Simulation summary

At the r²SCAN+rVV10 level, FE ZrO2(111) (Pca2_1) between (111)-oriented silver plates with no voltage across them (6 cation layers, fcc Ag electrodes strained to the film's in-plane lattice, abrupt interfaces, single domain, polarization referenced to cubic fluorite, layer 1 at the interface the polarization points away from) (remark: not checked against measurements; the electrode is strained by up to 6.2%) shows a layer-projected DOS at the Fermi energy, cation layer 1 of 0.018 per eV per cation, a layer-projected DOS at the Fermi energy, cation layer 2 of 0.0010 per eV per cation, a layer-projected DOS at the Fermi energy, cation layer 3 of 7.5e-05 per eV per cation, a layer-projected DOS at the Fermi energy, cation layer 4 of 0.00016 per eV per cation, a layer-projected DOS at the Fermi energy, cation layer 5 of 0.0032 per eV per cation and a layer-projected DOS at the Fermi energy, cation layer 6 of 0.057 per eV per cation. According to r²SCAN+rVV10, a ferroelectric Pca2_1 ZrO2(111) film sandwiched between Ru(0001) electrodes under short-circuit conditions (6 cation planes thick, hcp Ru strained to fit the film, abrupt single-domain model, polarization counted from cubic fluorite, polarized from bottom to top, with one O vacancy just under cation plane 6 from the bottom (by its place in the cubic fluorite), on a site that is threefold in the bulk, one per 46 Å², neutral cell, planes counted from the interface that the polarization points away from) (remark: not checked against measurements) has a layer-projected DOS at the Fermi energy, cation layer 1 of 0.090 per eV per cation, a layer-projected DOS at the Fermi energy, cation layer 2 of 0.0050 per eV per cation, a layer-projected DOS at the Fermi energy, cation layer 3 of 0.00033 per eV per cation, a layer-projected DOS at the Fermi energy, cation layer 4 of 0.00046 per eV per cation, a layer-projected DOS at the Fermi energy, cation layer 5 of 0.0083 per eV per cation and a layer-projected DOS at the Fermi energy, cation layer 6 of 0.12 per eV per cation.